PET-MAD-S 1.6 (machine-learned potential) run on MgZn2S2Se (space group P3m1, No. 156) finished: E_form = -1.17 eV per atom
PBE run on Ge2SiN4 (space group P2_1/m, No. 11) (remark: doubtful) finished: E_form = -0.32 eV per atom
PBE run on Pb2AsPS6 (space group C2/m) finished: E_form = -0.05 eV per atom
PET-MAD-S 1.6 (machine-learned potential) run on LiAlPtSn (space group F-43m, No. 216) finished: E_form = -0.55 eV per atom
r²SCAN run on Na2TiWO6 (space group P4/mmm, No. 123) finished: E_form = -2.59 eV per atom
LDA run on alpha-Ga4GeO8 finished: E_form = -2.09 eV per atom
PBEsol run on Ga3InN4 (space group P3m1, No. 156) finished: E_form = -0.38 eV per atom
PBE run on Be9Hf6Ni8Ga6 (space group Fm-3m) finished: E_form = -0.47 eV per atom
PBEsol run on CsNaSe (space group F-43m, No. 216) finished: E_form = -0.92 eV per atom
TPSS run on TiPd3Si3Ge (space group Pm, No. 6) (remark: doubtful: it includes the strain energy of another functional's geometry) finished: E_form = -0.46 eV per atom
SevenNet-0 (machine-learned potential) run on Ca2CdZnO4 (space group P4/mmm) finished: E_form = -2.05 eV per atom
PBE run on Sr4Nb2O9 (space group P-3m1, No. 164) finished: E_form = -2.87 eV per atom
PBEsol run on Sc2CO (space group P-6m2) finished: E_form = -1.82 eV per atom
PET-OMAD-S (machine-learned potential) run on In2NP (space group P-6m2, No. 187) (remark: doubtful: it includes the strain energy of another functional's geometry) finished: E_form = 0.73 eV per atom
MACE-MPA-0 (machine-learned potential) run on CdGeN2 (space group P3m1) finished: E_form = 0.24 eV per atom
PBE+D3(BJ) run on In6SbAs5 (space group P3m1) finished: E_form = -0.13 eV per atom
PBE run on CoTiNiAl (space group Pmmm, No. 47) (remark: doubtful: it includes the strain energy of another functional's geometry) finished: E_form = -0.50 eV per atom
SevenNet-l3i5 (machine-learned potential) run on ZrTiO2 (space group P-6) finished: E_form = -2.49 eV per atom
r²SCAN run on SnSSe (space group P-3m1, No. 164) (remark: doubtful: it includes the strain energy of another functional's geometry) finished: E_form = -0.11 eV per atom
LDA run on Cd2MgSe3 (space group P3m1, No. 156) finished: E_form = -0.73 eV per atom
PBE run on Ti3HfCN3 (space group Amm2, No. 38) finished: E_form = -1.54 eV per atom
r2SCAN+SOC run on Rb2PdAgF6 (space group Fm-3m, No. 225) (remark: doubtful: it includes the strain energy of another functional's geometry) finished: E_form = -2.12 eV per atom
revPBE run on Ge4SSeTe2 (space group C2/m) (remark: doubtful: it includes the strain energy of another functional's geometry) finished: E_form = -0.05 eV per atom
SevenNet-l3i5 (machine-learned potential) run on Li6BiAsO8 (space group P2, No. 3) finished: E_form = -1.66 eV per atom
PBE+D4 run on BAl3Sb2As2 (space group Amm2, No. 38) finished: E_form = 0.02 eV per atom
r²SCAN run on Ga3AlS6 (space group R3) finished: E_form = -0.78 eV per atom
PBE run on CaZnO2 (space group P3m1, No. 156) (remark: doubtful: it includes the strain energy of another functional's geometry) finished: E_form = -2.03 eV per atom
PBE run on Zr3TaSe8 (space group P2/m, No. 10) (remark: doubtful: it includes the strain energy of another functional's geometry) finished: E_form = -1.21 eV per atom
PBEsol run on TiTa4NbC6 (space group P3m1, No. 156) finished: E_form = -0.72 eV per atom
PW91 run on PtNiGeSi (space group Pm) (remark: doubtful: it includes the strain energy of another functional's geometry) finished: E_form = -0.46 eV per atom
PET-MAD-S 1.6 (machine-learned potential) run on Li2MgSn (space group Fm-3m, No. 225) finished: E_form = -0.37 eV per atom
PBE run on InYAl4N6 (space group Cm, No. 8) (remark: doubtful: it includes the strain energy of another functional's geometry) finished: E_form = -1.08 eV per atom